Calculated properties

Compound  Symmetry  Case  Theory  Remark  Result
zinc-blende CdTe  F-43m  Y on Cd's site, charge +1, atom: Cd with 4 Te at 2.82 to 2.89 Å, 4.7 Å from the defect  HSE06 ΔSCF on r2SCAN geometries  such values missed their lab check, which had only other elements  Cd 3d core-electron binding energy shift (ΔCEBE) relative to the pristine lattice 0.31 eV
wurtzite GaN  -  Cd_Ga-F_N, charge +1, atom: Cd with 3 N at 2.13 to 2.14 Å and 1 F at 2.39 Å, part of the defect  HSE06 ΔSCF on r2SCAN geometries  such values missed their lab check, which had only other elements  Cd 3d binding energy minus that of cadmium substituting for gallium in charge state -1 1.51 eV